{"compound": "cobalt monosilicide", "space_group": "P2₁3", "system": "nitrogen atoms inserted at random interstitial positions, 12.0 per 100 lattice sites, begun with parallel moments", "method": "LDA on PBEsol geometries", "remark": "not fully relaxed", "electronic density of states at the Fermi energy, N(EF) [states/(eV atom)]": 0.40}
{"compound": "CuAl2", "space_group": "I4/mcm", "system": "randomly placed Rh atoms on Cu sites, 2.9 per 100 lattice sites, or 9% of the Cu sites", "method": "GGA-PBEsol", "electronic density of states at the Fermi energy, N(EF) [states/(eV atom)]": 0.35}